Calculations on Al on N's site (2.6 Å into the amorphous HfO2 from the electrode's outer plane; nearest its centre are Al at 0.0 Å, O at 1.8 Å and O at 1.9 Å) in a stack of amorphous HfO2 between TiN(001) electrodes with PBEsol on r2SCAN geometries (remark: atoms' shifts narrowly missed their lab check; one small model of the interface; the stack has a lower, rebuilt form; includes a wider rearrangement of the stack; atoms move off their sites) yield an initial-state Ti 2p binding-energy shift caused by the defect (one atom 3.5 Å from the defect's centre, the lower in value of 2 sorts there) of -0.40 eV, an initial-state Ti 2p binding-energy shift caused by the defect (one atom 3.5 Å from the defect's centre, the higher in value of 2 sorts there) of -0.26 eV, an initial-state O 1s binding-energy shift caused by the defect (one atom 3.5 Å from the defect's centre) of 0.12 eV and an initial-state Hf 4f binding-energy shift caused by the defect (one atom 3.5 Å from the defect's centre) of 0.74 eV. Calculations on thermal Mo ALD on Mo(321) using sequential pulses of CpMo(CO)2(allyl), O$_2$ and H$_2$ (doses: 10 Pa for 2 s then 100 Pa for 10 s then 100 Pa for 10 s, with 5 s purges) with a mean-field microkinetic model on optB88-vdW//rev-vdW-DF2 (worse than guessing on published processes) (remark: this model missed its lab check; every site acts as a step edge in the model; the precursor already loosens a ligand as it lands; the model has no sink for the precursor's carbon, so any that stays limits growth; saturation is unsure, as dense layers rebuild the surface; self-limited growth) yield a net Mo growth per cycle (300 °C) of 2.8 atoms/nm² and a net Mo growth per cycle (400 °C) of 2.5 atoms/nm². Calculations on a Cl atom (bonded to Al; accepting an H bond from O; one of 2 alike) of intact adsorbed AlMeCl2 on amorphous SiO$_2$ with 4.1 OH groups/nm² (coverage 0.69 × 10¹⁴ cm⁻²) with PBEsol ΔSCF on r2SCAN+rVV10 geometries (remark: its lab check passed, but had no case like this; one small patch, and a learned potential made the glass; the surface is metastable, as it has a lower form) yield a core-level Cl 2p3/2 binding energy (from the vacuum level of the adsorbate-free surface, calibrated to one measured line) of 204.86 eV. Calculations on Zn-Ti co-doped h-BN-like Al$_{0.67}$Sc$_{0.33}$N (4.17% Zn, 4.17% Ti of cation sites), constrained to be planar (fully relaxed, single Al$_{28}$Sc$_{16}$Ti$_2$Zn$_2$N$_{48}$ SQS) with r2SCAN+rVV10 (remark: not checked against measurements) yield a lattice constant a of 3.441 Å and a lattice constant c of 4.301 Å. Calculations on Lu$_2$Au (#62) (geometry optimized at the r²SCAN level, axis convention b < a < c) with LAK + Boltzmann transport with a constant mean free path (remark: not checked against measurements) yield a transverse orbital magnetoresistance Δρ/ρ (averaged over three axes, with field times mean free path at 100 T nm) of 3.3 %, a transverse orbital magnetoresistance Δρ/ρ (averaged over three axes, with field times mean free path at 1000 T nm) of 73 %, a longitudinal orbital magnetoresistance Δρ/ρ (averaged over three axes, with field times mean free path at 100 T nm) of 1.6 % and a longitudinal orbital magnetoresistance Δρ/ρ (averaged over three axes, with field times mean free path at 1000 T nm) of 26 %. Calculations on dissociation of adsorbed SiH$_2$ into SiH* and H* on Si-terminated CoSi$_2$(111) with rev-vdW-DF2 (remark: this method missed its lab check) yield an activation barrier from the adsorbed reactant of 0.90 eV. Calculations on aqueous [Zn(SO3)(H2O)5] (octahedral, singlet, ligand bound by 1 O; ligand, in any protonation state: sulfite) with B3LYP-D4/C-PCM with 12 explicit outer waters yield a mean bond length from Zn to the ligand's O of 2.114 Å, a mean bond length from Zn to water of 2.150 Å, a number of hydrogen bonds donated to the outer waters of 8 and a number of hydrogen bonds accepted from the outer waters of 7. Calculations on CH$_2$OH(ads) → CH$_2$(ads) + OH(ads) on hexagonal MoSi$_2$(10-11) (Si termination) with harmonic transition-state theory on RPBE//rev-vdW-DF2 yield a log10 of the backward rate constant in s⁻¹ (300 °C, per site at unit coverages) of -6.3. Calculations on an O atom (bonded to 1 In and 3 Zn; 3.38 Å from the defect) at interstitial H (charge +1; as a hydroxyl; nearest metals Zn at 2.5 Å, Zn at 2.6 Å, In at 2.7 Å, In at 3.0 Å and Zn at 3.3 Å) in a-InGaZnO (In:Ga:Zn = 5:1:6) with LAK on r2SCAN geometries (remark: such values missed their lab check; a learned potential made the glass) yield a quadrupole coupling C_Q of ¹⁷O of 2.55 MHz. With r2SCAN+rVV10//rev-vdW-DF2, we obtain for the reaction Co(EtCp)2(g) + SiHCl3(g) → CoSi(s) + 2 cyclo[C(CHCH3)CHCHCHCH](g) + 3 HCl(g) (remark: this method missed its lab check, putting depositions too far uphill) an electronic reaction energy of 3.72 eV, a reaction free energy with each gas at 1 bar (200 °C) of 1.31 eV, a reaction free energy with each gas at 1 bar (300 °C) of 0.87 eV and a reaction free energy with each gas at 1 bar (400 °C) of 0.43 eV. With r2SCAN+rVV10, we obtain for the fluorinated rutile SnO$_2$(110) surface (4.7 terminal and 4.7 bridging F per nm²) after adsorption of 3.1 HF per nm² (surface area of 1.29 nm² per cell) (remark: a rebuilt layer, which a real surface needn't reach; from a provisional projection; sensitive to the slab's thickness) a mean ICOHP of the intact back bonds to F before the modification (lifted surface Sn bonded to 4 F of the added atoms) of -3.74 eV and a mean ICOHP of the intact back bonds to F after the modification (lifted surface Sn bonded to 4 F of the added atoms) of -3.04 eV. With r2SCAN + Boltzmann transport with a constant mean free path, we obtain for Zr$_2$SnC MAX phase (r2SCAN-relaxed structure) (remark: not checked against measurements) a transverse orbital magnetoresistance Δρ/ρ (averaged over three axes, with field times mean free path at 100 T nm) of 0.74 %, a transverse orbital magnetoresistance Δρ/ρ (averaged over three axes, with field times mean free path at 1000 T nm) of 25 %, a longitudinal orbital magnetoresistance Δρ/ρ (averaged over three axes, with field times mean free path at 100 T nm) of 0.32 % and a longitudinal orbital magnetoresistance Δρ/ρ (averaged over three axes, with field times mean free path at 1000 T nm) of 7.5 %. With r2SCAN+rVV10, we obtain for the reaction Si-CH3 + NH3 → Si-NH2 + CH4 of one molecule with one Si-CH3 bond in methyl-terminated OSG (SiCOH) with Me/Si ≈ 0.67 (Si$_{27}$C$_{18}$O$_{45}$H$_{54}$ cell) (minimum from a search over such bonds) (remark: barely checked against measurements; the glass is a bond-switching model; probably about 0.2 eV too low, to judge by coupled cluster on molecules) a transition-state energy (relative to the free gas and the empty glass) of 1.76 eV. Calculations on an isolated pair of neutral Kr and Xe atoms (lowest electronic state found, relative to the separate atoms) with scalar-relativistic ωB97M-V (remark: the same calculation in r2SCAN missed its lab check on noble gases' repulsion below 80 eV) yield an interaction energy (0.7 Å apart) of 983.9 eV, an interaction energy (0.8 Å apart) of 603.2 eV, an interaction energy (0.9 Å apart) of 386.2 eV, an interaction energy (1 Å apart) of 259.5 eV, an interaction energy (1.1 Å apart) of 180.7 eV and an interaction energy (1.2 Å apart) of 128.7 eV. With r2SCAN+rVV10//rev-vdW-DF2, we obtain for Al(C$_2$H$_5$)$_2$(ads) → Al(C$_2$H$_5$)(ads) + C$_2$H$_5$(ads) on Al$_3$Ti(110) with Al termination (remark: the same calculation in rev-vdW-DF2 missed its lab check; no saddle, as the path falls straight to the products; the top lies below the separated reactants or products) an energy of the proposed path's top above the adsorbed reactant of -0.04 eV. With a collision-limit estimate on r2SCAN-D4//PBE0-D3(BJ), we obtain for the gas-phase reaction YCp2F → YCp2 + F (remark: not checked against measurements) a log10 of an upper bound on the high-pressure rate constant in s⁻¹ (200 °C) of -56.2, a log10 of an upper bound on the high-pressure rate constant in s⁻¹ (300 °C) of -43.5 and a log10 of an upper bound on the high-pressure rate constant in s⁻¹ (400 °C) of -34.6. Calculations on the post-abstraction complex for IrF$_6$ + SiCl$_3$ → IrF$_5$ + SiCl$_3$F (gas phase) (triplet multiplicity) with PBE0-D3(BJ)//ωB97X-D3(BJ) (remark: not checked against measurements; strong spin-orbit coupling is left out) yield an enthalpy at 298 K relative to the separated reactants of -387.3 kJ/mol. Calculations on an O atom (bonded to 3 In and 1 Zn at 2.09 to 2.30 Å) in In-Zn-O in the amorphous phase (In:Zn at. ratio 1:2) (sample 2, generated by quenching, no defect introduced) with r2SCAN with semicore states (remark: such values missed their lab check; a learned potential made the glass) yield a quadrupole coupling C_Q of ¹⁷O of -2.00 MHz. With LDA, we obtain for tetragonal (P42/nmc) ZrO2 with Y on 12.5% of the cation sites and W on 6.25% of the cation sites (stress-free, one quasi-random Zr26Y4W2O64 cell) (remark: not checked against measurements) a shortest edge of the pseudocubic cell of 5.057 Å, a middle edge of the pseudocubic cell of 5.083 Å and a longest edge of the pseudocubic cell of 5.132 Å. Calculations on an O atom (neighbours Ga at 1.82 Å (which has 3 O), Ga at 2.01 Å (5 O), In at 2.28 Å (6 O), Zn at 2.28 Å (4 O); 5.49 Å from the defect) at an O vacancy (charge +1; the missing O was bonded to 1 Ga and 3 Zn; nearest metals Zn at 2.1 Å, Zn at 2.2 Å, Zn at 2.5 Å, Ga at 2.5 Å and Ga at 3.1 Å) in a-InGaZnO (In:Ga:Zn = 1:3:6) with HSE06 on r2SCAN geometries (remark: a learned potential made the glass; this form is never the stable one in HSE06) yield a net s spin on the atom (in its PAW sphere) of 0.003 electrons and a net p spin on the atom (in its PAW sphere) of 0.060 electrons. With HSE06, we obtain for O_i in a-In-Zn-O (In:Zn = 1:1) (local structure when q = 0: peroxide unit, one O bound to Zn/In at 2.02/2.24 Å, the other to In/In at 2.19/2.32 Å) (remark: a learned potential made the glass; not checked against measurements, and a related check on crystals missed; a single hole may be bound too weakly; one site in one model; includes a lasting rearrangement of the glass) an effective correlation energy U of -1.26 eV. Calculations on Sb substituting for Si at the metastable form of the coincidence interface of Si-terminated NiSi2(111) with O-terminated α-quartz SiO2(0001) (ground-state solute site, one solute per 0.88 nm² of interface, lattice-matched at 7:4 surface cells with a 19.1° twist, SiO$_2$ strained by 2.4% and 2.4%) with r2SCAN (remark: an idealized interface, with no sites tried inside the SiO2; the partner has distorted; the clean interface may be only metastable) yield a shortest Sb-Ni distance from the solute of 2.53 Å, a shortest Sb-Si distance from the solute of 2.86 Å, a shortest Sb-O distance from the solute of 3.30 Å, a Bader charge of the Sb solute of 0.25 e and a Voronoi volume of the Sb solute of 25.0 Å³. Calculations on a C atom (in C11H24N3Zr, which has no bond to the surface; bonded to 3 H and N; C-N 1.45 Å; one of 5 alike) of reacted ZrCp(NMe2)3 (turned into C11H24N3Zr (with H from the slab, with no bond to the surface)) on Ru(0001) slab with H adatoms in threefold fcc sites at full monolayer coverage (coverage 0.99 × 10¹⁴ cm⁻²) with r2SCAN ΔSCF on r2SCAN+rVV10 geometries (remark: not checked against measurements; other products may be lower; the hole is probably overscreened in this small cell; a charge-transfer final state, so the main line may lie higher) yield a core-level C 1s binding-energy shift (relative to C bonded to 3 H and N in gaseous ZrCp(NMe2)3, after adding the adsorbate-free surface's work function) of 0.78 eV and a final-state (screening) part of the C 1s shift (relative to C bonded to 3 H and N in gaseous ZrCp(NMe2)3, after adding the adsorbate-free surface's work function) of -1.61 eV. With ωB97M-V//ωB97X-D3(BJ), we obtain for the gas-phase electron-impact dissociative ionization e + MoO$_2$(NH$_2$)$_2$ → MoO(NH$_2$)$_2$⁺ + O + 2e (remark: not checked against measurements) a thermochemical threshold energy at 0 K of 13.58 eV. With ωB97M-V//r2SCAN+rVV10, we obtain for the reaction Hf(HCOO)4* → Hf vacancy + Hf(HCOO)4(g) at a top Hf atom (originally bonded to 6 F) on amorphous-phase HfF$_4$ (surface area of 1.39 nm² per cell) (remark: not checked against measurements; one site of one small amorphous model) a desorption energy of the etch product of 4.32 eV. With r2SCAN+rVV10, we obtain for gadolinium substituted on the hafnium site at the 180° domain wall on (100) in ferroelectric Pca2_1 HfO$_2$ (wall without tetragonal-mode reversal or polar-layer shift, one q = -1 defect per 51 Å² of wall, located at (0.5, 0, 0.5) in the non-polar parent cell) (remark: not checked against measurements; the fixed cell favours places midway through a step; uncorrected for its images' field, which can attract the wall) a binding energy to the wall (positive if they attract) of 0.041 eV. With PBE0-D3(BJ)/SMD//B3LYP-D4, we obtain for the cleavage of the Si-N bond in Si(NH$_2$)F$_2$-N(SiH$_3$)$_2$ (a Si3N4 model cluster) by aqueous F⁻ (3 additional explicit water molecules, 1 M etchant, associative mechanism) (remark: this method missed its lab check; the change with temperature is unreliable; probably overstates the barrier, as another protonated group would leave first; ωB97M-V's Si-N barriers are far below those from measured etch rates) a log10 of the Eyring rate per bond in s⁻¹ (80 °C, 1 mol/L of etchant) of 3.1. Calculations on a free-standing 1.09 nm thick (110) film of Ir (Fm-3m) (8 atomic layers, with 9.5 F atoms/nm² adsorbed in an ordered layer on the top face, 300 K, current along [1-10], by projection on atomic spheres) with r2SCAN (remark: magnetic here, unlike the bulk, perhaps spuriously; functionals differ widely on its moments) yield a share of the ballistic conductance (layer 6 from the top) of 9.3 %, a share of the ballistic conductance (layer 7 from the top) of 13.8 % and a share of the ballistic conductance (layer 8 from the top) of 16.2 %. Calculations on the gas-phase dissociative electron attachment e⁻ + GeH3(iPr) → GeH3⁻ + iPr with PBE0-D3(BJ)//ωB97X-D3(BJ) (remark: not checked against measurements) yield a thermochemical threshold energy at 0 K of 1.32 eV. Calculations on Ge–O bond cleavage in Ge(OH)$_2$F-OSiH$_3$ (a cluster model of SiGe oxide) by HF and H$_3$O⁺ in aqueous solution (associative reaction path, 1 M etchant as a preformed complex, 3 added explicit waters) with ωB97M-V/SMD//B3LYP-D4 (remark: this method missed its lab check) yield a Gibbs energy of the reactant complex relative to the separated reactants (25 °C) of 30.2 kJ/mol, a Gibbs energy of the first intermediate relative to the separated reactants (adduct, 25 °C) of 13.9 kJ/mol, a Gibbs energy of the second intermediate relative to the separated reactants (adduct, 25 °C) of -3.8 kJ/mol, a Gibbs energy of the third transition state relative to the separated reactants (Ge-O forms and H transfer, 25 °C) of 26.8 kJ/mol, a Gibbs energy of the third intermediate relative to the separated reactants (adduct, 25 °C) of -8.5 kJ/mol and a Gibbs energy of the fourth transition state relative to the separated reactants (2 H transfers, 25 °C) of 8.2 kJ/mol. Calculations on a surface Zn atom (bonded to 3 O, and to S of the adsorbate; 1.5 Å below the adsorbate-free surface's top heavy atom; one of 2 alike) beside reacted H2S (split into SH (on Zn) and H (on O)) on bare amorphous InGaZnO4 (coverage 0.86 per nm²) with r2SCAN on r2SCAN+rVV10 geometries (remark: one small patch, and a learned potential made the glass; other products may be lower) yield a Bader charge of Zn (ground state) of 1.21 e and a Bader charge of Zn (with the core hole, counting its charge) of 1.77 e. Calculations on the gas-phase dissociative ionization e⁻ + Zn(OiPr)2 → Zn(OiPr)⁺ + OiPr + 2 e⁻ with r2SCAN-D4//ωB97X-D3(BJ) (remark: not checked against measurements) yield a thermochemical threshold energy at 0 K of 11.58 eV.